Computed values

the aqueous oxidation of the Si-Ge bond of SiH(GeH3)2-GeH3 (a cluster model of SiGe) by H2O2 (3 further explicit waters, etchant at 1 mol/L, one-step oxidation) was studied in LC-ωPBE-D3(BJ)/SMD//B3LYP-D4 (remark: this method missed its lab check; the change with temperature is unreliable; ωB97M-V's barriers for Ge and SiGe are far above those from measured etch rates), where its common logarithm of the transition-state theory (TST) rate per bond per second in 1 molar etchant at 80 °C equals -14.0.
the CF3C(O)2CHC(CF3)O/Ir(211) adsorption system was studied in rev-vdW-DF2, where its shortest interfacial O–Ir bond, adsorbate O to surface Ir equals 1.95 Å, its shortest interfacial C–Ir bond, adsorbate C to surface Ir equals 2.12 Å, its maximum O-C bond length within the adsorbate equals 1.41 Å, its longest C-C bond length in the adsorbate equals 1.56 Å and its maximum C-F bond length within the adsorbate equals 1.35 Å.
Within rev-vdW-DF2//r²SCAN+rVV10, the reaction SiHCl3(g) → SiCl3* + H* (dissociative adsorption; SiCl3 goes to the Ge atom and H to the Si atom) at neighbouring atoms of two dimers in one row (bare Si and bare Ge) on clean Si(001)-2×1 (2.36 nm² cell) (remark: r2SCAN+rVV10 missed its lab check on barriers; the path was followed in a higher electronic state) is found to have an energy barrier measured from the adsorbed state of 0.39 eV, an energy of the transition state above the separated reactants of -0.02 eV, a reverse barrier height E_b,rev of 1.60 eV and an overall energy barrier (largest rise from any state to a later one) of 0.39 eV.
The reaction [CH3O3S]* + HfCl4 → Cl* + [CH3O3S]HfCl3 at a full inhibitor layer of methanesulfonic acid (bound by MeSO3H + OH* → CH3SO3* + H2O; 3.4 per nm²) on amorphous SiO2 film surface with an areal OH density of 4.1/nm² (1.45 nm² cell, gas at 10 Pa) was studied in transition-state theory on r²SCAN+rVV10 (remark: not checked against measurements; one patch of a glass that a learned potential made; the slab has a lower form; with estimated vibrations), where its log10 of the net rate per site in s⁻¹ at 150 °C, for this reaction in the absence of competing ones equals -3.4, its log10 of the net rate per site in s⁻¹ at 250 °C, for this reaction in the absence of competing ones equals -2.4 and its log10 of the net rate per site in s⁻¹ at 350 °C, for this reaction in the absence of competing ones equals -2.3.
Within r²SCAN, Cl replacing Si at the coincidence heterointerface of the tetragonal polymorph of MoSi2, (110) face, and the N-terminated (111) face of TiN (substituting for Si 1.1 Å from the interface plane, one solute atom per 0.71 nm², matched at 4:9 surface cells, rotated by 0.1°, TiN strained by 0.9% and 0.6%) (remark: not checked against measurements; an idealized interface, with no sites tried inside the TiN; the solute relaxes over 1 Å off that site) is found to have a ΔE_seg from a substitutional site in bulk MoSi2 (negative = attractive) of -2.92 eV.
HNEtMe adsorbed on bare monoclinic HfO2(-111) (coverage 0.76 per nm², intact) was studied in r²SCAN+rVV10, where its closest bonding distance of adsorbate N to surface Hf equals 2.40 Å and its largest change in carbon-nitrogen bond length on adsorption equals 0.030 Å.
The reaction Si-O + NH3 → Si-NH2 + H-O of one molecule with one Si-O bond in Si4O5N2 (amorphous) (at one 1.62 Å bond picked as typical, with the attacked Si bonded to 3 O and 1 N, and the leaving O to 2 Si at an angle of 124° to the bond, with the molecule beside it, before it reacts) was studied in r²SCAN+rVV10 (remark: a learned potential made the glass), where its internuclear distance r between the attacked silicon and the leaving oxygen equals 1.62 Å, its Si–N distance (attacked atom to the molecule's N) equals 3.17 Å, its distance between the attacking molecule's nitrogen and the transferring hydrogen equals 1.02 Å and its distance of the transferred hydrogen atom from the leaving oxygen atom equals 2.31 Å.
the Mo(CH2CHCHCH2)2* + O* → Mo(CH2CHCHCH2)(CH2CHCCH2)* + OH* step on the (110) surface of Mo was studied in harmonic transition-state theory on rev-vdW-DF2 (remark: this method missed its lab check on barriers; the barrier may be far too high, as the path may not begin at the reactant's lowest pose), where its log10 of the forward reaction rate per site in s⁻¹ at unit coverages and 200 °C equals -4.4, its log10 of the forward reaction rate per site in s⁻¹ at unit coverages and 300 °C equals -1.3, its log10 of the forward reaction rate per site in s⁻¹ at unit coverages and 400 °C equals 0.9 and its log10(k_rev/s⁻¹) at 300 °C, per site at unit coverages equals 6.0.
Within HSE06-D3(BJ)//r²SCAN+rVV10, the reaction Mo(CO)6 → Mo(CO)5* + CO at a full inhibitor layer of butanoic acid (bound by nPrCOOH + NH2* → C4H7O2* + NH3; 4.3 per nm²), less one molecule per cell, on amorphous Si3N4 with 4.3 NH2 and 4.3 NH per nm² (1.16 nm² cell) (remark: not checked against measurements; its edge-sharing tetrahedra may be unusually reactive; one patch of a glass that a learned potential made; the slab has a lower form) is found to have a final-state energy with products adsorbed, relative to reactants at infinite separation of 0.97 eV.
three-coordinated Si defect (2 × Si, 1 × O neighbors) near the interface of Si(001) with SiO2 (1.2 Å into the Si from interface 1, total charge 0, reaction: Si-H + HF → Si-F + H2) was studied in RPBE (remark: one path at one site in one model; not checked against measurements), where its back-reaction barrier, E_b,rev equals 2.46 eV.
Within ωB97X-D3(BJ), gaseous PdF4 (name: palladium tetrafluoride) is found to have a central atom–ligand distance d(Pd–F) of 1.836 Å, a minimum F-Pd-F angle of 92 deg and a largest F–Pd–F bond angle of 159 deg.
Within harmonic transition-state theory on rev-vdW-DF2, the reaction TiBr4* + Si* → TiBr3* + SiBr* on Si-terminated C49-TiSi2(021) (axes a < c < b) (remark: this method missed its lab check on barriers; the surface itself rearranges; the path may rise further; only an estimate, as no saddle converged) is found to have a log10(k_rev/s⁻¹) at 300 °C, per site at unit coverages of 0.2.
Within ωB97X-D3(BJ), gaseous MgCl(NHMe)⁻ (doublet, anion of: chloro(methylamido)magnesium) is found to have a Mg–Cl distance of 2.319 Å, a Mg–N distance of 1.950 Å and a chlorine–magnesium–nitrogen angle of 116 deg.
Within r²SCAN+rVV10//rev-vdW-DF2, the reaction CH3CCHC* → CH2CCHC* + H* on Ni/Si-terminated NiSi(010) (axes b < a < c) (remark: not checked against measurements) is found to have a reaction energy at infinite separation of the adsorbed species of 0.13 eV.
Within DFT-LDA, titanium-doped Hf0.5Zr0.5O2 in the polar Pca2_1 phase, Ti on 6.25% of cation sites ((111) film at -2% biaxial strain, one quasi-random Hf15Zr15Ti2O64 cell, uniform polarization reversal through the tetragonal structure) (remark: the same calculation in r2SCAN+rVV10 missed its lab check; real films switch at far lower fields) is found to have an intrinsic coercive field for forward switching, from the steepest slope of the energy path of 12.4 MV/cm and a backward intrinsic coercive field (maximum-slope estimate from the switching path) of 10.8 MV/cm.
Within r²SCAN+rVV10//rev-vdW-DF2, loss of a C atom from CCC* to the Ru(10-11) surface, leaving C2* + C* (remark: not checked against measurements) is found to have a reaction energy at infinite separation of the adsorbed species of -0.84 eV.